First-principles data

| Crystal | Symmetry | Theory | Result |
|---|---|---|---|
| AuRu(SO4)2 | P-1 | DFT-r2SCAN | largest spin moment within a sphere 0.61 μB |
| ZnNi₃YB | #191 | DFT-r2SCAN | wavelength (dip in reflectance) 440 nm; reflectance (dip in reflectance) 40 % |